First-principles data

1. Ba2ZnGa7 [P-4m2, #115]: r²SCAN r2SCAN London penetration depth λ_L in the clean limit, including any SOC correction 60 nm, clean-limit coherence length (r2SCAN, with any SOC correction) 6035 nm, λ⟨ω²⟩ (r2SCAN, with any SOC correction) 81 meV², Allen-Dynes logarithmic average frequency ω_ln (r2SCAN, any SOC correction included) 12.3 meV